We ran BEEF-vdW on CuPt-ordered GaInP2 (biaxially strained by +3% in the (10-10) plane) and found that its atomic volume is 24.9 Å³/atom.

When Hg3Cd2STe4 [Cm, monoclinic] (-2.4% [010] uniaxial strain, lateral dimensions fixed) is calculated with DFT-r2SCAN, the calculated bandgap is 0.00 eV.

When PdW8 [I4/mmm, tetragonal] is calculated with PET-MAD-S 1.6 (machine-learned potential), the E_form is 0.10 eV atom⁻¹.

We ran PET-OMAD-S (machine-learned potential) on perovskite potassium trifluorozincate [Pm-3m, cubic] (+3% (001) biaxial strain, out-of-plane dimension fixed) and found that its total energy per atom referenced to zero strain is 12.39 meV/atom and its avg. in-plane stress (+ = tension) is 4.570 GPa.